crystal, space group, case, functional, remark, result
In2Ga3AlAs6, P3m1, -, r²SCAN, -, minimum optical phonon frequency ω_min at the Γ point (imaginary modes negative) 33.83 cm⁻¹; lattice thermal conductivity (κxx + κyy + κzz)/3 at 300 K 18.50 W/m·K; basal-plane (⊥ c) lattice thermal conductivity at T = 300 K 21.72 W/m·K; direction-averaged lattice contribution to the thermal conductivity at 300 K with every element isotopically pure 18.66 W/m·K
CaYAu₂Ge₂, P3̄m1, -, HSEsol, without LO-TO splitting, top zone-centre optical mode 209 cm⁻¹
In5B2Sb3As4, R3m, -, r²SCAN, -, mass per unit volume 5.600 g cm⁻³; mean distance to the closest neighbouring atom 2.494 Å; unit-cell edge length a 4.202 Å; cell parameter along the c axis 73.35 Å; mean B-site bond distance (CN = 4) 2.421 Å
MgCd2S3, Immm, -, PET-OMAD-S (machine-learned potential), without LO-TO splitting, top zone-centre optical mode 257 cm⁻¹
FeMn3PtNi4, Imm2, -, GGA-PBEsol, not the ground state, compression modulus 158 GPa
V₄IrAu, P4/mmm, -, GGA-PBEsol, -, mass per unit volume 11.88 g cm⁻³; mean distance to the closest neighbouring atom 2.563 Å; unit-cell edge length a 3.020 Å; cell parameter along the c axis 9.088 Å; mean radius of the first coordination shell around the vanadium site 2.738 Å
PdSnBi₂, Cmmm, keeping the PdSnSb₂ lattice, LDA, doubtful, mean Fermi velocity ⟨vF⟩ 8.950 10⁵ m/s
ordered WS₁.₅Te₀.₅, Pm, -, PET-MAD-S 1.6+D3(BJ) (machine-learned potential), -, maximum phonon frequency at Γ (simulation cell) 409.6 cm⁻¹
ordered Hg₀.₈Mg₀.₂Se₀.₄Te₀.₆, Imm2, -, r²SCAN, -, formation energy per atom -0.4 eV per atom
CdZn₅Se₃Te₃, P3m1, -, SG4, -, formation energy per atom -0.4 eV per atom
BeCdZn₂S₄, Amm2, -, vdW-DF2, -, formation energy per atom -0.9 eV per atom
Zr3Bi2, R-3m, -, HSE06, -, average volume per atom 26 Å3/atom
Ag₂In, C2/c, -, GGA-PBEsol, -, resistivity ρ at 300 K 6 micro-ohm cm
HfPdCuGe2, I-4m2, -, GGA-PBEsol, without LO-TO splitting, top zone-centre optical mode 322 cm⁻¹
AgZnSbO4, I-4, on the lattice of AgZnAsO4, r²SCAN, -, theoretical Eg (direct) 0.873 eV
TiZn₂Ga, P4/mmm, -, GGA-PBEsol, -, formation energy per atom -0.4 eV per atom